{"compound": "MgCuAl2", "space_group": "Cmcm", "system": "(001) surface, 10.6 Å film", "method": "PBEsol", "D(E) averaged from about 0.2 eV below to about 0.2 eV above E_F [states/eV per atom]": 0.459}
{"compound": "SnSiGe2", "space_group": "R3m", "method": "PBEsol", "remark": "doubtful", "D(E) averaged from about 0.2 eV below to about 0.2 eV above E_F [states/eV per atom]": 0.053}